DFT results

HISS gives the (100) surface plane of AlCu₅Ni₂Pt₂ [#5] (6.3 Å thin film) a density of states N(E) averaged over approximately E_F ± 0.2 eV of 0.247 states/eV per atom. HSE gives InNaP [#12] a calculated largest eigenvalue gap in the neighborhood of the Fermi level of 0.985 eV and a calculated HOMO-LUMO gap of 0.985 eV. r2SCAN+rVV10 predicts that the (110) surface plane of Pd₅MnMg₄ [#123] (8.5 Å thin film) (remark: not the ground state) has a calculated band gap of 0.00 eV. GGA-PBEsol gives a thin film exposing the (0001) face of CuPt₂ (ca. 13 Å thick) (remark: doubtful) a density of states N(E) averaged over approximately E_F ± 0.2 eV of 1.078 states/eV per atom. PET-MAD-S 1.6 (machine-learned potential) gives InIr₄Se₈ [#216] an E_f of -0.42 eV atom⁻¹. PET-OMat-S (machine-learned potential) gives a Nb_W[0] center in WNbTa₂C₂ [#156] (supercell size: 24 atoms, reference: pure elements) an energy of formation of -0.71 eV. r²SCAN gives a Si_In center (site 3 of 6) in In₃N₂P [#156] (substituted fraction x = 1/18) a lattice parameter a of 3.727 Å, a unit-cell parameter c of 18.26 Å, an avg. dopant–NN distance of 1.751 Å and a change in cell volume per atom of -1.419 %. MACE-MPA-0 (machine-learned potential) gives Sc2Au6In [C2/m] (remark: without LO-TO splitting) a maximum zone-center phonon frequency (no LO-TO splitting) of 198 cm^-1. GGA-PBEsol gives a neutral Sb vacancy (site 2 of 2) in Al3PAsSb [C222] (72-atom cell, from the pure elements) an energy of formation of 1.91 eV. EV93 gives a Co_Be center in zinc-blende beryllium telluride (substituted fraction x = 1/16) a calculated HOMO-LUMO gap of 0.789 eV. MS0 predicts that a 2D slab of MoWSSe₃ (remark: doubtful) has an ionization potential of 5.67 eV. PET-OMat-S (machine-learned potential) gives Fe₅SbAs₃ [#44] a B_0 of 93 GPa.